Simulation summary

crystal; system; theory; remark; result
SiMe3(NEt2) adsorbed on bare RuO2(110); coverage 0.85 per nm², intact; r2SCAN+rVV10; "the slab's magnetism is unchecked; the slab's magnetism is probably much exaggerated; at best metastable, as a reacted form is lower in r2SCAN+rVV10"; "shortest H(adsorbate)-Ru(surface) bond length 1.99 Å; largest Δr(C–H) upon adsorption 0.072 Å; largest Δr(Si–C) upon adsorption 0.034 Å; largest Δr(C–N) upon adsorption -0.031 Å"
C2H6 adsorbed on the clean RuAl(110) surface; coverage 1.00 per nm², intact; r2SCAN+rVV10; -; "shortest H(adsorbate)-Ru(surface) bond length 2.17 Å; largest Δr(C–H) upon adsorption 0.024 Å; largest change in C–C bond distance upon adsorption -0.007 Å"
H2 adsorption on Ru/Si-terminated CsCl-type RuSi(110); -; rev-vdW-DF2; -; "shortest adsorbate-to-substrate H–Ru bond distance 1.75 Å; H–H bond distance in the adsorbate 0.89 Å"
H2 on Ru(0001) at an initial Cp coverage of 2.5 nm⁻²; 1.59 nm² cell; rev-vdW-DF2; an adsorbed state may be short-lived; "shortest adsorbate-to-substrate H–Ru bond distance 1.72 Å; H–H bond distance in the adsorbate 0.97 Å"